Ge2N2O in Cmc21, (010) surface, 8.7 Å film by PBE+D3 => ionization energy 6.48 eV
Al6As5P in P31m, (10-10) surface, 6.0 Å film by r2SCAN+D3(BJ)-ATM => ionization energy 5.78 eV
β-Ga2O3 in C2/m, (100) surface, 11.9 Å film by RPBE => ionization energy 6.85 eV
WSeS in C2/m, No. 12, two-dimensional (2D) nanosheet, 2 layers by PBE+D3(BJ) => ionization energy 5.04 eV
Ca2PI in R-3m, No. 166, (11-20) face, 17.2 Å film by PBE => ionization energy 3.90 eV
Janus SnSSe in P3m1, No. 156, two-dimensional (2D) nanosheet, 4 layers by LDA (remark: doubtful) => ionization energy 6.41 eV
CsAg3S2 in C2/m, No. 12, (100) face, 14.6 Å film by r2SCAN => ionization energy 4.14 eV
ZnSiN2 in R3m, No. 160, (11-20) face, 7.6 Å film by PBE+D3(BJ) => ionization energy 5.45 eV
rutile GeO2 in P4_2/mnm, No. 136, (100) face, 4.4 Å film by LDA => ionization energy 8.77 eV
Sc3InN4 in C2/m, No. 12, (010) face, 8.0 Å film by PBEsol => ionization energy 3.81 eV
GeP in C2/m, No. 12, two-dimensional (2D) nanosheet, 1 layer by HSE06@PBE => ionization energy 5.96 eV
Ga3P3H2 in R3m, No. 160, two-dimensional (2D) nanosheet, 1 layer by HSE06 (remark: doubtful) => ionization energy 4.00 eV